| Compound | Space group | System | Method | Remark | Result |
|---|---|---|---|---|---|
| Pt4YCa3 | I4/mmm, tetragonal | under uniaxial strain of +1.5% in the [001] direction, other dimensions fixed | AM05 | - | density of states within about 0.2 eV of the Fermi energy 0.312 states/eV per atom |
| V2FeSi2 | P4/mbm, tetragonal | - | DFT (LDA) | doubtful: it includes the strain energy of another functional's geometry | formation enthalpy -0.46 eV/atom |